We ran r²SCAN on GaAlIn2As2PSb (Pm) and found that its volume is 26.5 Å³ per atom.
We ran PBEsol+DMFT on TiSi5C6 (P3m1) and found that its largest lasting moment of a d shell in the paramagnet is 0.000 μB and its largest instantaneous moment of a d shell is 1.464 μB.
When YFe2Ga2C (yttrium iron gallium carbide) (P4/mmm) (-1.5% biaxial strain in the (001) plane) is calculated with PET-OMat-S (machine-learned potential) (remark: without LO-TO splitting), the highest zone-center phonon is 575 cm⁻¹.
When AcZn2PN4 (I-42m) is calculated with r²SCAN, the hole mass (harmonic mean over directions) is 0.765 m_e.
We ran MS2 on the Ta-Ru-Co compound TaRuCo (P6_3/mmc) (-1.5% uniaxial strain along [0001]) and found that its density of states within about 0.2 eV of the Fermi level is 0.593 states/eV per atom.
When Y2SeS2 (C2/c) is calculated with LDA, the electron effective mass is 0.38 electron masses.
We ran GGA-PBEsol on Mg2ScAl3O8 (magnesium scandium aluminum oxide) (R-3m) and found that its bulk modulus is 179 GPa.
When the Ta-Rh compound Ta5Rh (C2/m) is calculated with GGA-PBEsol, the lowest optical phonon at the zone centre (negative if imaginary) is 113.8 cm⁻¹.
When Mg2Zn4TeSSe4 (C2/m) (on the lattice of Mg2Cd4TeSSe4) is calculated with HSE, the calculated band gap is 0.28 eV.
When Pd4CuSi3 (palladium copper silicide) (P4/mmm) is calculated with WC (remark: doubtful: it includes the strain energy of another functional's geometry), the formation energy is -0.36 eV per atom.
We ran GGA-PBEsol on MoWO5 (molybdenum tungsten oxide) (Amm2) and found that its bulk modulus is 236 GPa.
When In3NAsSb (P3m1) is calculated with GGA-PBEsol (remark: doubtful), the resistivity from phonons at 300 K (in the basal plane) is 87.67 μΩ cm, the resistivity from phonons at 300 K (along c) is 247.8 μΩ cm, the electron-phonon coupling constant λ is 0.422 and the electrons' mean free path at 300 K is 5.825 nm.
We ran r²SCAN on MgYScNi2 (I-4m2) (on the lattice of MgYScPt2) and found that its lowest optical phonon at the zone centre (negative if imaginary) is 68.67 cm⁻¹.
We ran WC on wurtzite GaN (+2.4% uniaxial strain along [1-100], other dimensions held) and found that its calculated smallest direct gap is 1.744 eV. Measurements on unstrained GaN (2H, P63mc) find a band gap of 3.4 eV.
We ran HSE on the Li-Ca-Ru-Ga compound LiCaRuGa3 (R3m) (+1.5% biaxial strain in the (0001) plane) and found that its density of states within about 0.2 eV of the Fermi level is 0.478 states/eV per atom, its energy relative to the unstrained cell is 3.517 meV/atom and its mean in-plane stress, positive in tension is 2.027 GPa.
We ran PBE0+SOC on ScSF (P4/nmm) and found that its volume is 13.7 Å³ per atom.